Relaxed structures from a DFT study of interstitial Pd in MgZnO2 (Pmc21)

They can include metastable forms and reference structures, such as a clean host or a free molecule. Learned potentials proposed many of the starting structures, and made any amorphous part.

A periodic cell (Mg40O80PdZn40, charge +3, atomic moments summing to 1 μB), relaxed in r2SCAN:
161
Lattice="13.0582 0 0 6.5291 5.614 -10.3053 6.5291 11.228 5.1527" pbc="T T T"
Mg 6.529 4.639 -7.752
Mg 16.317 4.626 -7.768
Zn 17.955 7.464 -7.754
Mg 9.794 4.617 -7.71
Mg 13.061 4.612 -7.711
Zn 14.702 7.435 -7.743
Zn 8.159 7.464 -7.736
Mg 16.348 10.25 -7.733
Mg 9.798 10.254 -7.748
Mg 19.599 10.26 -7.734
Zn 11.406 7.35 -7.604
Mg 13.072 10.138 -7.574
O 6.53 6.517 -7.171
O 16.332 6.495 -7.174
O 11.389 9.293 -7.184
O 17.975 9.344 -7.173
O 21.24 9.354 -7.173
O 22.795 12.124 -7.183
O 9.743 6.484 -7.079
O 13.086 6.491 -7.102
O 14.74 9.312 -7.131
O 16.384 12.097 -7.072
O 19.562 12.113 -7.094
Mg 13.076 12.169 -5.255
Zn 4.882 3.747 -5.244
Zn 8.195 3.701 -5.208
Zn 14.677 3.716 -5.182
Mg 16.304 6.545 -5.225
Mg 6.512 6.55 -5.214
Zn 8.141 9.314 -5.168
Zn 11.383 9.304 -5.156
Zn 17.959 9.372 -5.202
Mg 22.818 12.136 -5.168
Zn 24.483 14.984 -5.156
Zn 11.424 3.716 -5.127
Mg 9.749 6.526 -5.11
Mg 13.056 6.526 -5.136
Zn 14.728 9.316 -5.145
Mg 16.352 12.146 -5.105
Mg 19.574 12.155 -5.124
Zn 17.956 14.936 -5.136
Zn 21.226 14.943 -5.136
Zn 14.693 14.968 -5.113
O 6.535 4.668 -4.65
O 13.048 10.288 -4.673
O 11.429 13.055 -4.699
O 16.327 4.69 -4.586
O 11.408 7.433 -4.575
O 17.93 7.459 -4.643
O 9.774 10.268 -4.574
O 19.587 10.272 -4.55
O 14.684 13.054 -4.631
O 21.219 13.056 -4.58
O 13.054 15.926 -4.574
O 22.856 15.913 -4.582
O 9.781 4.658 -4.53
O 13.066 4.665 -4.539
O 8.107 7.439 -4.508
O 14.697 7.437 -4.548
O 16.33 10.27 -4.53
O 17.96 13.066 -4.531
O 16.324 15.879 -4.525
O 19.597 15.857 -4.525
Mg 6.627 4.577 -2.734
Mg 16.264 4.654 -2.658
Zn 17.9 7.599 -2.731
Mg 13.03 10.273 -2.66
Zn 11.42 13.07 -2.68
Zn 4.914 1.806 -2.59
Zn 8.18 1.837 -2.59
Zn 11.433 1.865 -2.568
Zn 14.689 1.86 -2.599
Mg 9.807 4.631 -2.568
Mg 13.048 4.641 -2.58
Zn 11.394 7.466 -2.585
Zn 14.602 7.513 -2.595
Mg 9.777 10.249 -2.592
Mg 16.302 10.277 -2.566
Mg 19.587 10.269 -2.583
Zn 14.681 13.068 -2.62
Zn 21.213 13.067 -2.586
Zn 8.137 7.477 -2.528
Zn 17.958 13.089 -2.548
O 11.422 14.94 -2.06
O 8.173 3.725 -1.985
O 11.434 3.747 -1.97
O 14.7 3.754 -2.002
O 6.381 6.44 -2.028
O 9.751 6.511 -1.973
O 13.039 6.516 -1.972
O 8.141 9.338 -1.972
O 11.421 9.349 -2.022
O 14.658 9.368 -2.004
O 17.943 9.366 -1.988
O 9.81 12.128 -2.014
O 13.036 12.131 -2.03
O 16.307 12.137 -1.977
O 19.59 12.121 -1.964
O 14.68 14.94 -2.029
O 21.232 14.946 -2.002
O 17.954 14.964 -1.957
O 4.936 3.905 -1.876
O 16.307 6.545 -1.915
Pd 5.005 5.663 -0.754
Zn 14.673 3.728 -0.053
Mg 13.037 12.217 -0.054
Mg 3.24 0.876 0.012
Mg 6.575 0.852 0.023
Mg 9.807 0.948 -0.007
Mg 13.07 0.966 0.004
Zn 8.22 3.707 -0.02
Zn 11.441 3.747 0.009
Mg 9.801 6.575 -0.006
Mg 12.974 6.582 -0.004
Zn 8.197 9.412 0.01
Zn 11.418 9.378 -0.023
Zn 14.606 9.449 -0.012
Zn 17.97 9.382 -0.025
Mg 9.81 12.212 -0.042
Mg 16.32 12.165 -0.002
Mg 19.589 12.168 0.006
Mg 16.057 6.757 0.108
Zn 4.994 3.421 0.254
O 3.442 4.798 0.49
O 17.948 7.353 0.509
O 8.156 1.848 0.579
O 1.67 1.889 0.577
O 11.434 1.87 0.568
O 9.795 4.707 0.602
O 13.11 4.714 0.594
O 11.392 7.503 0.598
O 16.319 10.257 0.583
O 19.58 10.276 0.615
O 9.814 10.362 0.6
O 13.007 10.375 0.61
O 11.426 13.139 0.618
O 14.681 13.065 0.581
O 17.953 13.056 0.599
O 21.229 13.073 0.58
O 4.905 1.64 0.68
O 6.541 4.647 0.694
O 8.295 7.569 0.703
O 14.497 7.591 0.659
Mg 6.697 6.626 0.908
Zn 11.449 7.494 2.585
Mg 6.538 10.293 2.589
Mg 9.821 10.317 2.568
Mg 13.043 10.287 2.578
Mg 16.309 10.277 2.567
Zn 4.8 7.503 2.727
Zn 14.588 7.524 2.654
Zn 8.396 7.603 2.716
O 6.554 6.528 2.963
O 17.956 9.361 3.122
O 8.185 9.44 3.196
O 11.421 9.373 3.176
O 14.679 9.395 3.175
O 16.33 12.136 3.174
O 9.817 12.194 3.201
O 13.051 12.171 3.21
O 19.602 12.156 3.186

A periodic cell (Mg40O80PdZn40, charge +2, atomic moments summing to 1.9 μB), relaxed in r2SCAN:
161
Lattice="13.0582 0 0 6.5291 5.614 -10.3053 6.5291 11.228 5.1527" pbc="T T T"
Mg 16.322 4.636 -7.759
Mg 6.536 4.649 -7.718
Mg 9.812 4.626 -7.72
Mg 13.071 4.629 -7.714
Zn 8.161 7.468 -7.717
Zn 14.702 7.45 -7.749
Zn 17.964 7.475 -7.739
Mg 9.78 10.249 -7.706
Mg 16.339 10.258 -7.74
Mg 19.592 10.266 -7.736
Zn 11.42 7.388 -7.644
Mg 13.061 10.148 -7.6
O 13.089 12.15 -7.3
O 16.329 6.506 -7.173
O 11.392 9.308 -7.152
O 17.965 9.359 -7.171
O 6.531 6.525 -7.141
O 9.771 6.491 -7.104
O 13.087 6.505 -7.104
O 14.731 9.326 -7.13
O 21.215 9.355 -7.146
O 16.392 12.102 -7.068
O 19.575 12.121 -7.094
O 22.799 12.125 -7.13
Zn 4.872 3.727 -5.24
Zn 8.212 3.694 -5.225
Zn 14.685 3.723 -5.165
Mg 16.317 6.545 -5.219
Mg 6.534 6.557 -5.168
Zn 8.154 9.342 -5.153
Zn 17.967 9.387 -5.201
Mg 13.08 12.174 -5.238
Zn 11.439 3.725 -5.125
Mg 9.785 6.537 -5.136
Mg 13.076 6.541 -5.134
Zn 11.404 9.316 -5.137
Zn 14.734 9.326 -5.138
Mg 16.364 12.156 -5.102
Mg 19.589 12.164 -5.125
Mg 22.83 12.151 -5.136
Zn 17.969 14.949 -5.139
Zn 14.692 14.982 -5.099
Zn 21.227 14.955 -5.137
Zn 24.496 14.99 -5.121
O 6.543 4.641 -4.709
O 17.932 7.483 -4.671
O 11.44 13.061 -4.659
O 16.332 4.69 -4.573
O 11.433 7.44 -4.569
O 8.164 7.466 -4.566
O 9.794 10.284 -4.552
O 13.064 10.299 -4.641
O 14.697 13.062 -4.629
O 21.223 13.074 -4.561
O 22.854 15.923 -4.571
O 9.793 4.667 -4.542
O 13.074 4.677 -4.534
O 14.716 7.446 -4.544
O 16.338 10.284 -4.524
O 19.591 10.29 -4.533
O 17.975 13.079 -4.534
O 13.063 15.935 -4.542
O 16.338 15.887 -4.53
O 19.602 15.888 -4.53
Mg 6.618 4.551 -2.784
Zn 17.942 7.61 -2.746
Zn 4.92 1.835 -2.591
Zn 8.179 1.842 -2.588
Zn 11.437 1.868 -2.565
Zn 14.7 1.867 -2.572
Mg 9.808 4.643 -2.573
Mg 13.065 4.643 -2.568
Mg 16.305 4.637 -2.627
Zn 8.181 7.485 -2.575
Zn 11.427 7.468 -2.581
Zn 14.672 7.495 -2.576
Mg 9.802 10.251 -2.576
Mg 13.061 10.266 -2.639
Mg 16.328 10.276 -2.56
Mg 19.605 10.271 -2.565
Zn 11.443 13.062 -2.643
Zn 14.697 13.064 -2.623
Zn 17.973 13.093 -2.551
Zn 21.227 13.076 -2.57
O 6.495 6.478 -2.305
O 11.422 14.94 -2.061
O 8.174 3.733 -1.994
O 4.945 3.792 -1.958
O 11.436 3.752 -1.976
O 14.711 3.759 -1.979
O 9.791 6.521 -1.974
O 13.076 6.523 -1.973
O 8.169 9.35 -1.972
O 11.447 9.353 -2.015
O 14.69 9.364 -1.998
O 17.963 9.371 -1.97
O 9.817 12.129 -2.001
O 13.065 12.125 -2.015
O 16.326 12.14 -1.977
O 19.601 12.129 -1.953
O 14.702 14.94 -2.045
O 17.97 14.969 -1.961
O 21.235 14.956 -1.992
O 16.373 6.532 -1.904
Pd 5.152 5.728 -0.822
Mg 3.248 0.891 0.015
Mg 6.564 0.893 0.004
Mg 9.804 0.962 0.003
Mg 13.071 0.969 0.015
Zn 8.175 3.743 -0.021
Zn 14.684 3.742 -0.004
Zn 11.428 3.755 0.008
Mg 9.803 6.582 -0.009
Mg 13.005 6.582 -0.005
Zn 8.2 9.398 0.007
Zn 11.432 9.373 -0.018
Zn 14.654 9.426 -0.006
Zn 17.975 9.368 0.004
Mg 9.813 12.199 -0.027
Mg 13.056 12.199 -0.039
Mg 16.335 12.173 -0.002
Mg 19.602 12.171 0.018
Mg 16.134 6.677 0.134
Zn 4.845 3.501 0.168
O 1.663 1.876 0.591
O 8.154 1.87 0.575
O 11.434 1.875 0.578
O 3.323 4.737 0.591
O 9.778 4.712 0.597
O 13.079 4.714 0.596
O 17.934 7.444 0.635
O 11.41 7.497 0.596
O 14.559 7.559 0.645
O 9.822 10.345 0.605
O 13.038 10.348 0.606
O 16.332 10.287 0.599
O 19.597 10.287 0.623
O 11.435 13.11 0.593
O 14.696 13.065 0.578
O 17.965 13.066 0.597
O 21.239 13.077 0.592
O 4.908 1.708 0.652
O 6.512 4.695 0.673
O 8.293 7.564 0.72
Mg 6.664 6.671 0.976
Zn 11.458 7.488 2.581
Zn 14.615 7.514 2.639
Mg 6.544 10.297 2.595
Mg 9.829 10.313 2.575
Mg 13.057 10.278 2.574
Mg 16.322 10.288 2.579
Zn 4.782 7.534 2.739
Zn 8.395 7.606 2.737
O 8.189 9.445 3.209
O 11.432 9.366 3.172
O 14.694 9.387 3.175
O 17.965 9.391 3.17
O 16.333 12.147 3.183
O 9.823 12.179 3.201
O 13.063 12.15 3.19
O 19.604 12.16 3.194

A periodic cell (Mg16O32PdZn16, charge +2, atomic moments summing to 1.9 μB), relaxed in r2SCAN with forces of up to 0.16 eV/Å left:
65
Lattice="-6.5291 5.614 5.1527 -6.5291 5.614 -5.1527 -6.5291 -5.614 5.1527" pbc="T T T"
Mg -6.556 4.655 -2.593
O -4.92 3.74 -2.032
O -8.19 3.755 -2.006
O -9.8 6.507 -1.938
Zn -11.494 3.783 -0.055
Zn -4.875 3.784 -0.054
Mg -3.247 0.947 -0.007
Zn -8.188 3.747 -0.036
Mg -9.852 6.472 0.018
Zn -11.464 9.356 -0.013
Mg -10.053 1.105 0.179
Mg -6.329 1.102 0.187
O -8.191 1.802 0.529
O -13.106 4.753 0.519
O -9.836 4.608 0.601
O -6.54 4.607 0.599
O -11.448 7.469 0.573
O -13.078 10.31 0.594
O -11.634 1.962 0.655
O -4.748 1.962 0.654
Mg -13.022 4.63 2.455
Zn -11.411 7.485 2.548
Zn -14.714 7.57 2.464
Mg -9.819 -0.955 2.576
Mg -6.561 -0.957 2.578
Mg -3.295 -0.958 2.561
Zn -14.725 1.817 2.562
Zn -11.539 1.887 2.638
Zn -8.187 1.876 2.575
Zn -4.845 1.892 2.636
Mg -9.824 4.626 2.571
Mg -6.558 4.626 2.569
O -8.191 -1.895 3.097
O -4.93 -1.875 3.12
O -9.844 0.94 3.082
O -6.535 0.937 3.081
O -8.191 3.734 3.143
O -14.72 3.753 3.138
O -13.118 0.893 3.212
O -11.462 3.76 3.176
O -4.919 3.762 3.176
O -16.363 6.534 3.223
O -13.075 6.53 3.225
O -9.843 6.496 3.182
Pd -14.718 5.587 4.336
Mg -6.607 -4.668 5.147
Zn -8.186 -1.864 5.108
Mg -9.824 0.999 5.07
Mg -6.558 0.998 5.07
Zn -11.435 3.744 5.141
Zn -8.189 3.779 5.125
Mg -13.06 0.856 5.168
Zn -14.713 3.433 5.358
O -8.191 -3.722 5.742
O -9.794 -0.859 5.672
O -11.464 1.855 5.724
O -8.191 1.88 5.68
O -16.316 4.718 5.721
O -13.117 4.715 5.722
O -9.826 4.699 5.749
O -14.719 1.65 5.814
Mg -9.889 -0.98 7.607
Zn -11.502 1.873 7.698
Zn -14.716 1.796 7.81
O -13.065 0.88 8.337

A periodic cell (Mg16O32PdZn16, charge +4), relaxed in r2SCAN with forces of up to 0.21 eV/Å left:
65
Lattice="-6.5291 5.614 5.1527 -6.5291 5.614 -5.1527 -6.5291 -5.614 5.1527" pbc="T T T"
Mg -9.805 4.662 -2.538
Mg -6.439 4.702 -2.47
O -8.134 3.766 -2.125
O -9.808 6.518 -2.016
O -4.872 3.742 -1.916
Mg -9.805 0.932 -0.113
Mg -6.543 0.966 -0.061
Zn -11.456 3.812 -0.075
Zn -8.155 3.819 -0.074
Mg -3.281 0.908 -0.038
Zn -4.923 3.633 0.049
Mg -9.808 6.62 -0.046
Zn -11.365 9.331 0.068
O -11.422 1.902 0.402
O -8.192 1.907 0.408
O -9.808 4.716 0.468
O -4.916 1.744 0.605
O -13.077 4.668 0.625
O -6.536 4.676 0.625
O -11.466 7.463 0.606
O -12.884 10.42 0.71
Zn -11.565 1.804 2.333
Zn -8.052 1.794 2.338
Mg -9.805 4.76 2.404
Zn -14.686 1.816 2.578
Zn -4.928 1.821 2.58
Mg -13.049 4.594 2.602
Mg -6.564 4.597 2.598
Zn -11.397 7.509 2.578
Mg -9.808 -0.921 2.668
Mg -6.649 -0.913 2.692
Mg -16.337 4.388 2.719
Zn -14.627 7.486 2.765
O -16.33 6.45 2.943
O -4.951 -1.856 3.019
O -13.045 6.485 3.121
O -8.217 -1.873 3.242
O -13.027 0.946 3.211
O -6.584 0.945 3.217
O -9.811 1.131 3.154
O -11.267 3.639 3.235
O -8.347 3.636 3.244
O -14.628 3.677 3.248
O -9.808 6.512 3.167
O -4.987 3.68 3.251
Pd -9.815 2.738 4.349
Mg -6.547 -4.646 5.093
Zn -8.171 -1.982 5.209
Mg -13.055 0.949 5.162
Mg -6.561 0.944 5.167
Zn -14.775 3.716 5.219
O -11.282 1.93 5.606
O -8.337 1.93 5.604
Zn -11.725 3.853 5.615
Zn -7.876 3.854 5.559
O -9.805 4.466 5.636
O -8.175 -3.871 5.757
O -14.68 1.849 5.759
O -16.334 4.762 5.82
O -9.811 -1.171 5.912
O -13.259 4.805 5.868
Mg -9.81 0.69 6.006
Zn -14.748 1.896 7.731
Zn -11.513 1.859 7.932
O -13.103 0.87 8.277

A periodic cell (Mg16O32PdZn16), relaxed in r2SCAN with forces of up to 0.39 eV/Å left:
65
Lattice="-6.5291 5.614 5.1527 -6.5291 5.614 -5.1527 -6.5291 -5.614 5.1527" pbc="T T T"
Mg -6.395 4.751 -2.784
Mg -9.79 4.64 -2.562
O -8.028 3.793 -2.259
O -4.911 3.758 -1.996
O -9.799 6.514 -1.969
Zn -7.534 4.018 -0.458
Mg -9.909 0.797 -0.051
Zn -11.464 9.324 -0.085
Mg -6.518 0.863 -0.011
Zn -11.597 3.718 -0.047
Zn -4.776 3.708 -0.02
Mg -13.072 6.538 0.039
Mg -9.851 6.63 -0.002
Mg -3.292 0.964 0.061
O -13.053 10.333 0.461
O -11.539 1.776 0.578
O -4.944 1.853 0.595
O -13.159 4.673 0.623
O -6.273 4.84 0.625
O -11.484 7.514 0.595
O -8.198 1.426 0.678
Pd -9.257 3.163 0.699
O -10.231 4.943 0.798
Mg -9.788 -0.966 2.565
Mg -6.55 -0.958 2.567
Zn -4.925 1.831 2.587
Zn -14.685 1.856 2.598
Zn -11.398 1.889 2.559
Mg -13.065 4.634 2.58
Mg -6.548 4.653 2.575
Zn -14.708 7.433 2.582
Zn -11.438 7.48 2.567
Zn -8.167 1.847 2.666
Mg -9.843 4.72 2.723
O -8.169 -1.879 3.146
O -4.915 -1.865 3.142
O -4.903 3.725 3.103
O -16.343 6.483 3.146
O -13.05 0.912 3.185
O -9.826 0.883 3.215
O -6.528 0.89 3.227
O -14.699 3.735 3.18
O -11.46 3.732 3.226
O -8.165 3.77 3.241
O -13.061 6.515 3.179
O -9.81 6.597 3.262
Mg -6.623 -4.657 5.069
Zn -8.186 -1.907 5.124
Mg -13 1.068 5.147
Mg -9.797 0.932 5.173
Zn -14.704 3.742 5.161
Zn -11.413 3.745 5.194
Zn -8.181 3.719 5.212
O -14.701 1.839 5.717
O -8.195 -3.76 5.767
O -9.755 -0.933 5.752
O -8.174 1.836 5.751
O -11.375 1.891 5.765
O -16.383 4.586 5.756
O -13.058 4.633 5.768
O -9.804 4.712 5.774
Mg -9.791 -0.998 7.699
Zn -14.726 1.86 7.697
Zn -11.431 1.86 7.731
O -13.086 0.931 8.277

A periodic cell (Mg40O80PdZn40), relaxed in r2SCAN:
161
Lattice="13.0582 0 0 6.5291 5.614 -10.3053 6.5291 11.228 5.1527" pbc="T T T"
Zn 8.164 7.466 -7.754
Mg 9.797 10.274 -7.761
Mg 6.541 4.663 -7.71
Mg 9.8 4.656 -7.73
Mg 13.05 4.663 -7.713
Mg 16.329 4.666 -7.706
Zn 11.425 7.491 -7.738
Zn 14.677 7.485 -7.705
Zn 17.961 7.492 -7.715
Mg 13.056 10.273 -7.726
Mg 16.315 10.269 -7.727
Mg 19.586 10.271 -7.726
O 21.23 9.349 -7.191
O 19.58 12.163 -7.187
O 6.533 6.535 -7.122
O 9.797 6.528 -7.133
O 13.045 6.532 -7.116
O 16.322 6.539 -7.125
O 11.421 9.371 -7.144
O 14.686 9.368 -7.132
O 17.947 9.372 -7.145
O 13.072 12.138 -7.092
O 16.31 12.147 -7.133
O 22.819 12.119 -7.082
Zn 4.919 3.754 -5.153
Mg 6.528 6.598 -5.16
Mg 9.793 6.582 -5.165
Mg 13.048 6.58 -5.151
Mg 16.327 6.591 -5.154
Zn 8.209 9.346 -5.225
Zn 11.426 9.364 -5.156
Zn 17.954 9.377 -5.154
Mg 16.325 12.186 -5.161
Mg 19.596 12.237 -5.238
Zn 8.153 3.797 -5.147
Zn 11.413 3.757 -5.149
Zn 14.707 3.801 -5.148
Zn 14.686 9.363 -5.146
Mg 13.069 12.184 -5.128
Mg 22.843 12.175 -5.127
Zn 14.691 14.968 -5.141
Zn 17.954 14.969 -5.146
Zn 21.207 14.965 -5.101
Zn 24.493 14.961 -5.084
O 19.636 10.351 -4.718
O 13.05 4.706 -4.559
O 16.347 4.719 -4.571
O 8.165 7.49 -4.571
O 11.418 7.483 -4.568
O 14.683 7.476 -4.574
O 17.956 7.494 -4.577
O 16.317 10.319 -4.555
O 17.963 13.079 -4.567
O 6.524 4.738 -4.547
O 9.799 4.72 -4.547
O 9.796 10.303 -4.535
O 13.053 10.311 -4.549
O 11.426 13.067 -4.536
O 14.702 13.087 -4.545
O 21.214 13.078 -4.533
O 13.071 15.915 -4.519
O 16.326 15.916 -4.547
O 19.574 15.92 -4.524
O 22.847 15.92 -4.523
Mg 19.732 10.369 -2.801
Zn 4.912 1.863 -2.567
Zn 8.168 1.872 -2.57
Zn 11.424 1.866 -2.558
Zn 14.694 1.862 -2.563
Mg 13.049 4.65 -2.59
Mg 16.324 4.624 -2.611
Mg 6.527 4.662 -2.581
Mg 9.787 4.662 -2.579
Zn 8.152 7.492 -2.587
Zn 11.412 7.474 -2.584
Zn 14.67 7.469 -2.586
Zn 17.945 7.463 -2.588
Mg 9.825 10.275 -2.575
Mg 13.054 10.277 -2.589
Mg 16.333 10.268 -2.584
Zn 14.705 13.095 -2.556
Zn 17.964 13.086 -2.578
Zn 21.246 13.115 -2.556
Zn 11.443 13.094 -2.55
O 18.1 9.433 -2.264
O 4.901 3.751 -1.994
O 8.157 3.763 -1.992
O 11.418 3.757 -1.996
O 14.681 3.752 -2.006
O 6.527 6.541 -1.972
O 9.774 6.535 -1.974
O 13.038 6.517 -1.983
O 16.312 6.503 -2.033
O 8.17 9.386 -2.003
O 11.435 9.354 -1.995
O 14.684 9.36 -2.027
O 9.803 12.14 -1.956
O 13.074 12.138 -1.955
O 16.342 12.132 -1.952
O 19.607 12.144 -1.967
O 11.434 14.981 -1.988
O 14.701 14.982 -1.983
O 17.954 14.965 -1.983
O 21.218 14.993 -1.984
Zn 18.595 9.663 -0.46
Mg 16.214 6.404 -0.075
Zn 14.527 9.33 -0.056
Mg 3.27 0.944 0
Mg 6.53 0.94 0.004
Mg 13.046 0.927 0.002
Zn 4.901 3.733 0
Zn 8.171 3.701 -0.008
Zn 11.401 3.713 -0.008
Zn 14.633 3.687 -0.015
Mg 6.544 6.486 -0.002
Mg 9.759 6.538 -0.003
Mg 12.976 6.51 -0.009
Zn 8.308 9.336 -0.013
Zn 11.413 9.327 -0.009
Mg 9.821 12.2 0.02
Mg 13.077 12.185 0.023
Mg 16.29 12.253 0.017
Mg 19.657 12.318 0.001
Mg 9.792 0.959 0.067
O 1.622 1.814 0.571
O 4.9 1.845 0.583
O 8.15 1.84 0.616
O 11.435 1.847 0.607
O 3.214 4.58 0.581
O 6.555 4.631 0.609
O 9.782 4.677 0.604
O 13.024 4.653 0.6
O 14.594 7.392 0.56
O 8.136 7.476 0.579
O 11.373 7.454 0.573
O 9.845 10.331 0.623
O 12.976 10.312 0.612
O 19.865 10.474 0.631
O 11.449 13.108 0.595
O 17.966 13.095 0.595
O 14.666 13.169 0.6
O 21.283 13.164 0.601
O 4.855 7.032 0.684
Pd 16.863 8.768 0.706
O 15.904 10.55 0.796
Zn 14.711 7.495 2.546
Zn 8.146 7.488 2.584
Zn 11.409 7.488 2.562
Mg 6.526 10.272 2.581
Mg 9.798 10.273 2.591
Mg 13.062 10.259 2.579
Zn 4.89 7.462 2.668
Mg 16.281 10.325 2.731
O 14.658 9.342 3.236
O 8.163 9.365 3.171
O 11.423 9.361 3.174
O 9.801 12.146 3.181
O 13.069 12.133 3.183
O 19.587 12.146 3.183
O 17.972 9.389 3.257
O 16.325 12.204 3.263

A periodic cell (Mg40O80PdZn40), relaxed in r2SCAN with forces of up to 0.11 eV/Å left:
161
Lattice="13.0582 0 0 6.5291 5.614 -10.3053 6.5291 11.228 5.1527" pbc="T T T"
Mg 6.527 4.702 -7.702
Mg 9.785 4.662 -7.744
Mg 13.057 4.69 -7.744
Mg 16.328 4.662 -7.745
Zn 8.159 7.504 -7.71
Zn 11.431 7.498 -7.738
Zn 14.689 7.498 -7.738
Zn 17.959 7.506 -7.711
Mg 9.872 10.268 -7.722
Mg 16.244 10.27 -7.723
Mg 19.587 10.286 -7.741
O 9.798 6.528 -7.165
O 16.32 6.528 -7.165
O 17.935 9.41 -7.172
O 21.239 9.409 -7.172
O 19.588 12.166 -7.154
O 6.53 6.568 -7.073
O 13.06 6.551 -7.107
O 16.3 12.155 -7.133
O 22.873 12.152 -7.13
O 11.317 9.25 -6.874
O 14.8 9.25 -6.874
O 13.056 12.092 -6.838
Mg 13.059 10.038 -6.591
Zn 11.434 3.756 -5.169
Zn 14.687 3.755 -5.17
Mg 9.803 6.547 -5.203
Mg 16.314 6.547 -5.203
Zn 8.149 9.412 -5.199
Zn 17.97 9.41 -5.199
Mg 16.323 12.227 -5.162
Mg 19.586 12.219 -5.182
Mg 22.851 12.227 -5.159
Zn 14.682 14.993 -5.168
Zn 17.961 15.005 -5.175
Zn 21.205 15.003 -5.174
Zn 24.48 14.993 -5.168
Zn 4.925 3.778 -5.092
Zn 8.132 3.777 -5.091
Mg 13.058 6.55 -5.133
Mg 6.53 6.599 -5.058
Zn 11.207 9.243 -4.886
Zn 14.911 9.242 -4.886
Mg 13.057 12.254 -4.881
O 9.808 4.701 -4.576
O 16.309 4.702 -4.575
O 8.22 7.533 -4.645
O 17.897 7.531 -4.645
O 13.059 10.237 -4.585
O 19.587 10.353 -4.575
O 17.962 13.124 -4.585
O 21.21 13.123 -4.585
O 16.323 15.94 -4.569
O 22.844 15.941 -4.569
O 19.584 15.967 -4.563
O 6.529 4.722 -4.474
O 13.06 4.688 -4.538
O 11.42 7.382 -4.472
O 14.697 7.382 -4.472
O 9.728 10.389 -4.467
O 16.39 10.389 -4.469
O 11.383 13.139 -4.5
O 14.732 13.138 -4.502
O 13.053 15.934 -4.536
Zn 8.251 7.571 -2.673
Zn 17.865 7.567 -2.674
Zn 4.895 1.845 -2.621
Zn 8.16 1.844 -2.621
Zn 11.428 1.877 -2.557
Zn 14.688 1.876 -2.556
Mg 9.818 4.664 -2.614
Mg 13.058 4.651 -2.566
Mg 16.297 4.664 -2.612
Mg 13.058 10.233 -2.576
Mg 19.587 10.309 -2.606
Zn 17.968 13.13 -2.597
Zn 21.204 13.129 -2.599
Zn 11.421 7.436 -2.485
Zn 14.694 7.436 -2.486
Mg 9.773 10.342 -2.51
Mg 16.344 10.341 -2.511
Zn 11.39 13.155 -2.514
Zn 14.73 13.155 -2.516
Mg 6.528 4.695 -2.428
O 6.529 6.705 -2.287
O 4.83 3.71 -2.095
O 8.226 3.71 -2.098
O 13.059 12.134 -2.071
O 11.431 3.76 -1.979
O 14.685 3.76 -1.978
O 9.764 6.523 -1.961
O 16.35 6.523 -1.96
O 8.153 9.418 -1.994
O 11.403 9.365 -2.012
O 14.713 9.365 -2.015
O 17.963 9.416 -1.994
O 19.586 12.173 -1.979
O 11.431 15.023 -1.951
O 14.682 15.023 -1.951
O 17.96 15.006 -2.006
O 21.212 15.005 -2.007
O 13.057 6.513 -1.92
O 9.768 12.2 -1.935
O 16.348 12.199 -1.934
Mg 6.529 6.881 -0.363
O 6.529 4.814 -0.271
Zn 4.859 3.758 -0.091
Zn 8.2 3.758 -0.096
Mg 13.059 12.182 -0.066
Mg 3.268 0.978 0.001
Mg 6.529 0.996 -0.025
Mg 9.789 0.98 0
Mg 13.058 0.968 0.011
Zn 11.425 3.756 0.011
Zn 14.696 3.754 0.011
Mg 9.759 6.573 0.009
Mg 13.06 6.566 0.044
Mg 16.358 6.574 0.01
Zn 11.412 9.36 0.008
Zn 14.706 9.361 0.003
Zn 8.171 9.462 -0.008
Zn 17.947 9.463 -0.008
Mg 9.787 12.231 0.027
Mg 16.331 12.232 0.027
Mg 19.588 12.232 -0.006
O 8.166 7.587 0.506
O 17.951 7.588 0.507
O 11.448 13.088 0.541
O 14.669 13.087 0.541
O 1.633 1.87 0.595
O 4.903 1.908 0.585
O 8.154 1.909 0.584
O 11.425 1.871 0.594
O 3.274 4.699 0.61
O 9.785 4.698 0.608
O 13.06 4.696 0.604
O 11.41 7.478 0.574
O 14.707 7.48 0.575
O 13.059 10.313 0.555
O 9.814 10.357 0.602
O 16.303 10.357 0.601
O 19.588 10.376 0.607
O 17.963 13.117 0.605
O 21.213 13.117 0.606
Pd 6.53 5.484 1.634
Zn 4.935 7.44 2.531
Zn 8.119 7.441 2.529
Mg 13.057 10.276 2.54
Zn 11.406 7.483 2.571
Zn 14.713 7.482 2.574
Mg 6.527 10.278 2.574
Mg 9.78 10.265 2.578
Mg 16.333 10.265 2.577
O 8.146 9.331 3.144
O 17.967 9.331 3.144
O 11.427 9.372 3.139
O 14.687 9.371 3.139
O 9.788 12.134 3.177
O 13.056 12.136 3.161
O 16.327 12.135 3.176
O 19.587 12.143 3.195
